{"formula": "Ni5CuSb2 (nickel copper antimonide)", "sg": "R3m", "case": "R3m order with 75% unlike pairs", "xc": "optPBE-vdW", "remark": "doubtful: it includes the strain energy of another functional's geometry", "energy difference ΔE with respect to the R-3m arrangement having 100% dissimilar-atom pairs [meV per atom]": 46.68}